DFT results

r2SCAN+rVV10 gives a gain peak (mostly the umbrella of CH3 bonded to C) in the infrared difference spectrum (after less before, reacting groups only, field normal to the surface, 20 cm-1 line width) of the step O-MoCl4* + AlEt3 → O-MoEtCl3* + AlEt2Cl (earlier: MoCl5 binds at O-H and loses Cl as HCl) on alpha-cristobalite SiO2 (101) surface carrying 4.9 × 10¹⁴ single silanols/cm² (cell area 1.6 nm²) (remark: not checked against measurements; the product may have lower forms) an IR intensity gain per cell, expressed as a single line of equal peak height of 4.5 km/mol.